DFT results

When antisite disorder in NiAl3 (space group Pnma, orthorhombic) (long-range order parameter 0.75, where 1 is ordered and 0 random) is calculated with PBEsol, the shortest Ni–Ni distance is 2.42 Å, the smallest separation between any nickel atom and its nearest aluminum neighbour is 2.28 Å and the shortest Al–Al distance is 2.49 Å.

We ran PBEsol on randomly placed Si atoms on Ni sites in NiSi2 (space group Fm-3m, cubic) (2.9 per 100 lattice sites, or 9% of the Ni sites) and found that its shortest Ni–Ni distance is 3.68 Å, its smallest separation between any nickel atom and its nearest silicon neighbour is 2.27 Å and its shortest Si–Si distance is 2.41 Å.

When randomly placed Al atoms on Ni sites in AlNi (space group Pm-3m, cubic) (2.8 per 100 lattice sites, or 6% of the Ni sites) is calculated with PBEsol, the shortest Ni–Ni distance is 2.77 Å, the smallest separation between any nickel atom and its nearest aluminum neighbour is 2.39 Å and the shortest Al–Al distance is 2.56 Å.